First-principles data

| crystal | symmetry | system | theory | result |
|---|---|---|---|---|
| MgAu3Cu | C2/c | - | r2SCAN+SOC | density of states within about 0.4 eV of the Fermi level 0.288 states/eV per atom |
| L12 FePd3 | - | - | PET-OMat-S (machine-learned potential) | volume 14.7 Å³ per atom |
| NiPt4V5(101) slab | P4/mmm, No. 123 | 5.3 Å film | BEEF-vdW | work function 4.78 eV |
| La2CaSe4 | P2/m, No. 10 | neutral calcium-on-lanthanum antisite (site 1 of 2), 28-atom cell, from the pure elements | MACE-MPA-0+D3(BJ) (machine-learned potential) | defect formation energy 0.95 eV |
| Cu3NiCo | R3m, No. 160 | - | SOGGA | density of states within about 0.2 eV of the Fermi level 0.810 states/eV per atom; spin polarisation near the Fermi level -40.37 %; largest spin moment on one atom 1.588 μB |
| Pt3Hf2Se5Te5 | Cm, No. 8 | chlorine substitutional on selenium (site 1 of 5), 1 in 10 | r2SCAN+D3(BJ) | density of states within about 0.4 eV of the Fermi level 0.199 states/eV per atom |
| NiY2As2 | P63/mmc, No. 194 | - | PBEsol+DMFT | largest lasting moment of a d shell in the paramagnet 0.029 μB; largest instantaneous moment of a d shell 0.958 μB; mass enhancement of the quasiparticles 1.104 |
| IrSc2Mg(110) slab | P4/mmm, No. 123 | 13.2 Å film | r2SCAN | surface energy 1.15 J/m² |
| kawazulite (Bi2Te2Se) | - | arsenic substitutional on bismuth, 1 in 14 | r2SCAN+D3(BJ) | substitution energy 0.86 eV |
| Sr2V2O7 (strontium pyrovanadate) | C2/m, No. 12 | (110) surface plane, 11.8 Å film | HSE06 | electron affinity 1.99 eV |
| Ni2Pt4Fe3 | C2/m, No. 12 | - | HSE06 | net moment 1.49 μB per atom |
| Cs3KAg2Sb2 | Pm | - | PBEsol | shear modulus (Hill average) 6.59 GPa; Young's modulus (Hill average) 17.42 GPa; Poisson's ratio (Hill average) 0.321; longitudinal speed of sound in a polycrystal 2.275 km/s; transverse speed of sound in a polycrystal 1.168 km/s; elastic Debye temperature 115.3 K |